| Compound | System | Functional | Remark | Result |
|---|---|---|---|---|
| the gas-phase reaction Al(CH3CH(CH3)O)(CH3)2 + Si(O)(OSiH3)3 → Al(CH3CH(CH2)O)(CH3)2 + Si(OH)(OSiH3)3 | second reactant: a molecular model of a non-bridging oxygen, which is an Si-O radical; surface modeled: silica | ωB97M-V//ωB97X-D3(BJ) | not checked against measurements; the saddle lies below the separated products | activation enthalpy at 298 K (from separated reactants, doublet path) -118.2 kJ/mol |
| FSG dielectric (SiOF) with [F] = 7 at.% (Si₃₆F₈O₆₈) | reaction Si-F + H2O → Si-OH + HF of one molecule with one Si-F bond, lowest found in a search over such bonds | r2SCAN+rVV10 | barely checked against measurements; the glass is a bond-switching model; probably about 0.2 eV too low, to judge by coupled cluster on molecules | transition-state energy (relative to the free gas and the empty glass) 0.62 eV |
| In-Ga-Zn oxide (amorphous, 4:2:3 metal atomic ratio) | O atom (bonded to 3 In and 1 Zn; 2.76 Å from the defect) at interstitial H (charge -1; as H on metal; nearest metals Zn at 1.7 Å, Zn at 1.8 Å, In at 2.4 Å, In at 3.2 Å and Ga at 3.2 Å) | r²SCAN | such values missed their lab check; a learned potential made the glass; usually not the lowest form at this charge; includes a lasting rearrangement of the glass | quadrupole coupling C_Q of ¹⁷O 2.11 MHz; field-gradient asymmetry η 0.68 |
| isolated Be⁰–Ti⁰ atom pair | lowest electronic state found, relative to the separate atoms | scalar-relativistic Hartree-Fock | not checked against measurements | interaction energy (0.7 Å apart) 93.63 eV; interaction energy (0.8 Å apart) 57.65 eV; interaction energy (0.9 Å apart) 35.83 eV; interaction energy (1 Å apart) 23.06 eV; interaction energy (1.1 Å apart) 15.75 eV; interaction energy (1.2 Å apart) 11.56 eV |
| N3≡Ga• dangling bond near the SiO₂/Al₀.₂₅Ga₀.₇₅N polar-face interfaces | 0.6 Å into the Al0.25Ga0.75N from interface 1, the metal face, (0001), of Al0.25Ga0.75N against SiO2, total charge 0, reaction: Ga• + HF → Ga-F + H | r2SCAN+rVV10 | one path at one site in one model; the released atom ends up bonded, not free; an end point may not be fully relaxed; a doubtful saddle; no saddle lies above both ends; more than one step, with one saddle converged; not checked against measurements | energy of the transition state relative to the neutral dangling bond alone and HF in the gas -0.79 eV |
| the gas-phase reaction Li(NMe2) → LiH + MeN=CH2 | - | PBE0-D3(BJ) | not checked against measurements | reaction enthalpy at 298 K 157.3 kJ/mol; reaction entropy at 298 K and 1 bar 138 J/(mol K) |
| ZnO (space group P63mc) doped with 1.2×10²¹ cm⁻³ Si (2.78% of the Zn sublattice) | periodic array of neutral dopants, at the undoped r2SCAN lattice, no spin-orbit coupling | HSE06 on r2SCAN geometries | not checked against measurements | band velocity relative to the undoped band's (corrected for the array's band folding, at the Fermi surface) 1.02; spectral weight kept by the unfolded band (at the Fermi surface) 96 %; share of the band on Si (at the Fermi surface) 0.7 %; share of the band on the replaced atom before doping (at the Fermi surface) 1.2 % |
| Ru(0001) with adsorbed cyclo-CCCH₂CH₂CCCH₂CH | - | optB88-vdW//rev-vdW-DF2 | the same calculation in rev-vdW-DF2 missed its lab check | formation energy (against CH4(g) and H2(g)) 7.31 eV |
| gas-phase reaction e + HC₃N → CH⁺ + NCC + 2e | parent molecule: cyanoacetylene | B2GP-PLYP-D3(BJ)//ωB97X-D3(BJ) | this method's mean absolute error is over its lab check's limit | thermochemical threshold energy at 0 K 20.14 eV |
| O at an interstitial site in amorphous In-Ga-Zn oxide (In:Ga:Zn = 5:1:6 at. ratio) | at a site where it rests at charge 0 as a peroxide ion, with O bonded to Ga at 1.88 Å, Zn at 1.98 Å, and O bonded to Zn at 1.98 Å, Zn at 2.01 Å, Fermi level at the conduction band minimum, against ½O2 | DD-PBE0 | a learned potential made the glass; not checked against measurements, and a related check on crystals missed; one site in one model | formation energy (charge 0) 0.61 eV |
| elementary step CH₃CO* + * → CH₃* + CO* on Ni(111) | - | r2SCAN+rVV10//rev-vdW-DF2 | the same calculation in rev-vdW-DF2 missed its lab check | activation barrier from the adsorbed reactant 0.99 eV |
| interstitial O₂ molecule in amorphous In-Ga-Zn oxide (In:Ga:Zn = 2:1:2) | at a site beside a void where it rests at charge 0 as a triplet O2 molecule, with O bonded to no metal, and O bonded to Zn at 2.32 Å, Fermi level at the conduction band minimum, against O2 gas | HISS | a learned potential made the glass; not checked against measurements, and a related check on crystals missed; without dispersion; one site in one model | formation energy (charge 0) 1.34 eV; formation energy (charge -2) -0.70 eV |
| a-Al₂O₃ with an OH site density of 7.2 sites/nm² | reaction O-H* + MoO2Cl2 → O-MoO2Cl* + HCl at a full inhibitor layer of butylamine (bound by BuNH2 + OH* → C4H10N* + H2O; 3.6 per nm²), less one molecule per cell,, 1.11 nm² cell | rev-vdW-DF2//r2SCAN+rVV10 | not checked against measurements; an unconfirmed saddle; one patch of a glass that a learned potential made; the slab has a lower form | transition-state energy (relative to the separated reactants) -0.37 eV; activation barrier (from the adsorbed state) 0.69 eV |
| free-standing (-111) slab of monoclinic (P21/c) HfO₂ with 6 cation layers | bare, doped with 2 Lu for Hf and 1 O vacancy per 44 Å² cell, dopants in the second cation layer | r2SCAN+rVV10 | not checked against measurements | solution energy (taking up bixbyite Lu2O3 and giving off monoclinic HfO2) 0.599 eV per Lu; change on doping in the vacuum-level step (face near the dopants minus far face) -0.17 eV |
| distorted cubic TaN(100), bare, with adsorbed CO₂ | coverage 0.65 per nm², intact | rev-vdW-DF2 | the thin slab distorts; the surface is metastable, as it has a lower form; a bond of the surface opens | shortest bond from adsorbate O to surface Ta 1.99 Å |
| tetragonal-phase (P4mm) BaTiO₃(001) with SrO-terminated SrRuO₃(001) top and bottom contacts shorted together | 17 cation planes thick, ending in TiO2, cubic perovskite SrRuO3 strained to fit the film, abrupt single-domain model, with Zr in place of all the outermost cations at its top interface, at the top electrode | PBEsol with a finer k-mesh on r2SCAN+rVV10 geometries | the same calculation in r2SCAN+rVV10 missed its lab check; a band edge is near the Fermi level in r2SCAN+rVV10, so carriers may spill into the film; includes any change in the interface's bonding | change in the electron barrier on polarization switching (pointing away from the electrode minus toward it) 0.24 eV |